Calculated properties

compound & space group & system & functional & lattice constant a [Å] & c [Å] & mean dopant-site bond length (CN = 8) [Å] & per-atom volume change ΔV/V$_{0}$ [%] \\
\hline
Mg$_{5}$GaSn & P4/mmm & aluminum atom occupying a gallium lattice site, sublattice concentration 1/8 & r²SCAN & 4.652 & 7.159 & 2.814 & 0.464 \\